DFT results

r2SCAN predicts that rhombohedral Co3RhPt2 intermetallic (No. 155) has a volume of 13 Å³/atom.
r²SCAN+U predicts that orthorhombic manganese iron iridium oxide MnFe2IrO6 (No. 24) has a volume of 11 Å³/atom.
r²SCAN+rVV10 predicts that monoclinic hafnium indium bismuth selenide HfInBiSe (No. 8) has a volume of 25 Å³/atom.
r²SCAN+rVV10 predicts that tetragonal InGe2Sb (No. 122) has a volume of 29 Å³/atom.
r2SCAN gives orthorhombic scandium titanium nitride ScTi3N5 (No. 36) a volume of 11 Å³/atom.
r2SCAN predicts that tetragonal Ti2ReIr intermetallic (No. 123) has a volume of 15 Å³/atom.
r2SCAN gives tetragonal manganese cobalt germanide Mn3Co4Ge (No. 139) a volume of 11 Å³/atom.
r2SCAN predicts that monoclinic LiBeSc5V2N8 (No. 10) has a volume of 10 Å³/atom.
r2SCAN predicts that Fe4Rh3Ir9 (P4/mmm) has a volume of 14 Å³/atom.
r2SCAN gives triclinic SrLa3Y3HfO12 (No. 1) a volume of 15 Å³/atom.
r²SCAN+rVV10 gives orthorhombic copper indium telluride CuIn3Te5 (No. 43) a volume of 33 Å³/atom.
r²SCAN+rVV10 gives monoclinic tantalum palladium selenide TaPd2Se4 (No. 12) a volume of 21 Å³/atom.
r²SCAN+rVV10 gives orthorhombic ruthenium palladium phosphide RuPd3P5 (No. 36) a volume of 15 Å³/atom.
r²SCAN+rVV10 predicts that hexagonal niobium nickel arsenide NbNi2As3 (No. 187) has a volume of 15 Å³/atom.
r²SCAN+U predicts that Cs12Ba6MnMo11O48 (P1) has a volume of 20 Å³/atom.
r2SCAN predicts that Ba3LaWAs5 (P-1) has a volume of 33 Å³/atom.
r2SCAN predicts that trigonal Ru3Au5 intermetallic (No. 156) has a volume of 16 Å³/atom.
r2SCAN predicts that tetragonal titanium silicide Ti2Si (No. 140) has a volume of 15 Å³/atom.
r²SCAN+rVV10 gives orthorhombic strontium niobium vanadium oxide SrNbVO6 (No. 19) a volume of 13 Å³/atom.
r²SCAN+rVV10 predicts that triclinic HI2O5F (No. 1) has a volume of 14 Å³/atom.
r2SCAN predicts that cubic potassium boride KB6 (No. 221) (spin-paired calculation) has a volume of 11 Å³/atom.
r²SCAN+U predicts that Fe21Ga7O40 (C2) has a volume of 11 Å³/atom.
r²SCAN+rVV10 gives VMoO5F (P1) a volume of 12 Å³/atom.
r2SCAN gives monoclinic SiAs2Se5 (No. 14) a volume of 29 Å³/atom.